Simulation summary

LiEuUF8 [I-4, tetragonal] / HSE / theoretical min. direct gap: 1.00 eV
NaLi2CuH4 [I-42m, tetragonal] / HSE / theoretical min. direct gap: 4.36 eV / theoretical band gap including spin-orbit coupling: 3.20 eV
CsLiCrO4 [P2_1/c, monoclinic] / HSE / theoretical min. direct gap: 4.54 eV / theoretical band gap including spin-orbit coupling: 4.51 eV
half-Heusler LiAlGe / r²SCAN / theoretical min. direct gap: 1.95 eV
CsCeTeCl2 [Cmcm, orthorhombic] / HSE / theoretical min. direct gap: 1.90 eV
HgFe(SCN)4 [I-4, tetragonal] / HSE / theoretical min. direct gap: 2.51 eV / theoretical band gap including spin-orbit coupling: 2.43 eV
Ra3In4O9 [R-3m] / HSE / theoretical min. direct gap: 2.77 eV / theoretical band gap including spin-orbit coupling: 2.74 eV / theoretical minimum direct band gap with spin-orbit coupling: 2.74 eV
LiCuRhF6 [C2/c, monoclinic] / r²SCAN+U / theoretical min. direct gap: 1.48 eV
C10H10BrNS [P-1, triclinic] / HSE / theoretical min. direct gap: 3.49 eV / theoretical band gap including spin-orbit coupling: 3.35 eV / theoretical minimum direct band gap with spin-orbit coupling: 3.35 eV
Ba4NiRe2O12 [R-3m, rhombohedral] / HSE / theoretical min. direct gap: 3.39 eV / theoretical band gap including spin-orbit coupling: 3.35 eV
AgCuFe2O4 [P-6m2] / HSE / theoretical min. direct gap: 1.99 eV
CaBi(BF4)F6 [P2_1/c, monoclinic] / HSE / theoretical min. direct gap: 5.11 eV / theoretical band gap including spin-orbit coupling: 5.15 eV / theoretical minimum direct band gap with spin-orbit coupling: 5.15 eV